Computed values

At the r²SCAN level, rhombohedral double perovskite lead scandium tantalum oxide shows a formation enthalpy of -2.60 eV/atom.